crystal; symmetry; method; result
Mn6AlGe; #123; r2SCAN; average volume per atom 13.9 Å^3/atom
manganese(II) iodide; #164; r²SCAN+rVV10; K0 19 GPa